Computed values

When NiMg3O4 (space group R-3m) is calculated with r2SCAN+U, the volume is 9.2 Å³ per atom. When the (001) surface of barium orthotitanate (Ba2TiO4) (space group I4/mmm) is calculated with r2SCAN meta-GGA, the surface energy is 0.42 J/m². We ran r2SCAN meta-GGA on PdNi15Mn4 (space group P4/mmm) and found that its net moment is 1.26 μB per atom. When sodium bismuth sulfide (NaBiS2) (space group I41/amd) is calculated with r2SCAN meta-GGA, the density is 5.26 g/cm³ and the cohesive energy is 3.17 eV/atom. When Au2Ce3Sb3 (space group P63/mmc) is calculated with r2SCAN meta-GGA, the volume is 28.4 Å³ per atom. When the (011) surface of β-Al2TiO5 (space group Cmcm) is calculated with r2SCAN+rVV10, the ionization potential is 7.19 eV. When CuGd3O6 (space group P-1) is calculated with r2SCAN+U, the density is 7.84 g/cm³ and the energy above competing phases is 27 meV/atom. When the (111) surface of In3Fe (space group P42/mnm) (spin-restricted) is calculated with DFT-LDA (remark: may be polar), the surface energy is 1.14 J/m². When interstitial F in In3GaO6 (space group Ia-3) is calculated with the study of a defect (r2SCAN, against HSE06's band edges, with one trapped carrier's self-interaction removed), the defect's formation energy in mid-gap, under the growth that favours it is 1.57 eV and the interstitial's formation energy in mid-gap, from its element is -1.27 eV. We ran HSE06 hybrid DFT on GaSc3O6 (space group R-3) and found that its calculated least direct gap is 6.37 eV and its calculated band gap with spin-orbit coupling is 6.26 eV. When AgMgGaTe3 (space group I-42d) is calculated with r2SCAN meta-GGA, the density is 5.11 g/cm³, the energy above competing phases is 14 meV/atom and the cohesive energy is 2.93 eV/atom. We ran RPBE on the (103) surface of Cu2LaGe2 (space group I4/mmm) (remark: on (103), next to Cu, Ge and La) and found that its energy of N2's fragments side by side in RPBE is 1.32 eV. We ran r2SCAN+rVV10 on FeNb4Si (space group P4/mcc) and found that its energy of formation is -0.27 eV per atom. When the (10-10) surface of Sn3ZnZr5 (space group P63/mcm) is calculated with RPBE, the adsorption energy of H by RPBE is -0.90 eV. When GaV3N (space group Cmcm) is calculated with r2SCAN meta-GGA, the volume is 11.8 Å³ per atom. When GeSiSe3 (space group C2/m) is calculated with the study of doping limits (r2SCAN+rVV10, against HSE06's band edges), the n-type doping limit below the conduction-band bottom is 0.55 eV. We ran r2SCAN meta-GGA on the (001) surface of PdTc2Ti3 (space group P4/mmm) and found that its surface energy is 1.96 J/m². When Hg3Cs2Se4 (space group Ibam) is calculated with r2SCAN+rVV10, the energy of the cheapest swap of two unlike atoms is 1.53 eV. When ZnHf3N (space group Cmcm) is calculated with r2SCAN+rVV10, the energy of formation is -1.02 eV per atom. We ran HSE06 hybrid DFT on Be7Cd24MgO32 (space group Cm) and found that its calculated band gap with spin-orbit coupling is 1.86 eV, its density is 6.39 g/cm³ and its energy above competing phases is 74 meV/atom. When RuHg12Mg3S16 (space group Fmm2) is calculated with r2SCAN+rVV10, the energy of formation is -0.41 eV per atom. We ran r2SCAN+rVV10 on Ir2TaTe2 (space group Pbam) and found that its energy of formation is -0.41 eV per atom. When Cu2La3 (space group R-3) is calculated with r2SCAN meta-GGA (remark: the magnetic order is undecided), the net moment is 0.13 μB per atom. When Ga7BN8 (space group Cm) is calculated with r2SCAN meta-GGA, the density is 5.98 g/cm³, the energy above competing phases is 136 meV/atom and the cohesive energy is 4.63 eV/atom.